Calculations on L21 TiRu2Si (110) (18.9 Å film) with r²SCAN yield a surface energy γ of 2.69 J m⁻². Calculations on a neutral V vacancy in Nb2VMo (space group F-43m) (32-atom cell, from the pure elements) with vdW-DF-C09 (remark: doubtful: it includes the strain energy of another functional's geometry) yield a formation energy E_f of 3.32 eV. Calculations on the (010) surface of Sr2CaIr (space group Pnma) (9.7 Å film) with HSE06 yield a theoretical energy band gap of 0.00 eV. With r2SCAN+SOC, we obtain for Cd substituting for Pd (site 1 of 2) in D022 NbPd3 (space group I4/mmm) (1 in 27) a N(E) within ~0.4 eV of EF of 0.494 states/eV per atom.